Calculated properties

formula	space group	functional	result
trigonal TiAl7B4	P-3m1	r²SCAN	magnetization M 0.0 μB/atom
hexagonal LaRh3Ga2	P6/mmm	r²SCAN	magnetization M 0.0 μB/atom
orthorhombic Na3PSe2S2	Fmm2	r2SCAN+rVV10	lowest Γ-point optical vibrational wavenumber 77 cm-1; ω_max(Γ) with LO–TO splitting 570 cm-1; average frequency ω_avg of the polar lattice vibrations 103 cm-1
orthorhombic Na2GeSeCl2	Pmn21	r2SCAN+rVV10	DOS effective mass of electrons m_de 0.84 mₑ; smallest principal value of the conduction-band effective mass tensor 0.16 mₑ; energy separation to the next conduction band at the CBM 0.16 eV; hole density-of-states effective mass 0.51 mₑ; lowest hole effective mass in any crystal direction 0.13 mₑ; VB1–VB2 splitting at the VBM 0.14 eV